Simulation summary

[DFT (r2SCAN)] Ti3InN (Pm-3m), (100) surface, ending in TiIn over Ti2N: work function φ = 4.08 eV
[r2SCAN with HSE06 band edges] stannite-type Cu₂ZnSiS₄, P at the Si position: (1+/0) donor level above the valence band = 1.54 eV, (1+/0) donor level below the conduction band = 1.01 eV, (0/1-) acceptor level above the valence band = 1.80 eV, (0/1-) acceptor level below the conduction band = 0.74 eV
[DFT (r2SCAN)] CuB2S4O16 (P-1), (-111) surface, ending in half a plane of O over 2 O, B, O, half a plane of O and O: surface energy γ = 0.29 J/m^2
[DFT (r2SCAN)] K₂PdS₂ (Immm), (001) surface plane, K-terminated, with PdS₂ beneath: outward relaxation of surface K atoms relative to the slab center = -0.27 angstrom
[DFT (r2SCAN)] TaMoN (P4/nmm), isolated Cr solute atom (remark: it replaces Ta): solution energy at the solubility limit = 0.36 eV, ΔV = -2.5 Å³ per solute atom, magnetic moment m of the solute = 2.2 μB
[r2SCAN+U] Li₂FeBr₄ (Cmmm), (110) surface plane, terminated by half a plane of Li, with 2 Br beneath: outward relaxation of surface Li atoms relative to the slab center = -0.68 angstrom
[hybrid DFT (HSE06)] Ga₄Sb₃As (P-43m), As-on-Ga antisite defect (remark: further charges may be stable): (2+/1+) double donor level above the valence band = 0.10 eV, (2+/1+) double donor level below the conduction band = 0.37 eV, (1+/0) donor level above the valence band = 0.42 eV, (1+/0) donor level below the conduction band = 0.05 eV
[r2SCAN+rVV10] Mg₀.₁₁₁Zn₀.₈₈₉Se (F-43m), randomly substituted solid solution: E_mix = 5.7 meV per atom, alloy interaction parameter = 0.115 eV per shared site, density = 5.09 g/cm^3, deviation from Vegard's law, (V − V_Vegard)/V_Vegard = 0.0 %